Simulation summary

## α-cristobalite SiO2(101) with 4.9 single silanols per nm², reaction O-Cu(hfac)* + N2H4 → O-Cu(NHNH2)* + Hhfac (co-reactant's ligand exchange; following O-H* + Cu(hfac)2 → O-Cu(hfac)* + Hhfac; the grafted Cu is bonded to one O of the surface), 1.63 nm² cell
HSE06-D3(BJ)//r²SCAN+rVV10 with a ωB97M-V cluster correction results
remark: r2SCAN+rVV10 missed its lab check on barriers
energy barrier measured from the adsorbed state: 2.18 eV
relative energy of the transition state (zero = separated reactants): 0.58 eV
reverse reaction barrier relative to the adsorbed product state: 0.10 eV
maximum uphill energy along the full pathway through desorption, from any state to any later one: 2.18 eV